Computed values

Crystal, Theory, Remark, Result
"GaAs(110)/InGaAs₂(100) [zincblende (110)] heterojunction, coincidence cell 3", HSE06 hybrid DFT, this method missed its lab check, valence band offset ΔEv (positive if lower in InGaAs₂) -0.12 eV; conduction band offset ΔEc (positive if lower in InGaAs₂) 0.63 eV
TiSi-terminated Ti₅Si₃(0001) (Mn5Si3 structure)/Mo(110) interface, r2SCAN+rVV10, -, W_sep 4.57 J/m²; Wad (capped at 2γ_metal) 4.57 J/m²; equilibrium wetting angle θeq 69 °; interfacial separation 1.95 Å
Al0.9375Ga0.0625Sb/In0.25Al0.0625Ga0.6875As0.1875Sb0.8125 on InAs(001), HSE06 with spin–orbit coupling, -, conduction band offset ΔEc (positive if lower in Al₀.₉₃₇₅Ga₀.₀₆₂₅Sb) -0.633 eV; valence band offset ΔEv (positive if lower in In₀.₂₅Al₀.₀₆₂₅Ga₀.₆₈₇₅As₀.₁₈₇₅Sb₀.₈₁₂₅) -0.330 eV; calculated bandgap of Al₀.₉₃₇₅Ga₀.₀₆₂₅Sb 1.387 eV; calculated bandgap of In₀.₂₅Al₀.₀₆₂₅Ga₀.₆₈₇₅As₀.₁₈₇₅Sb₀.₈₁₂₅ 0.424 eV
"crystalline NbTaN₂–a-Al₂O₃ interface, with 2 interfacial O atoms per nm²", r2SCAN meta-GGA, a learned potential made the glass, work function Φ of the detached electrode 4.834 eV; unrelaxed W_sep 3.036 J/m²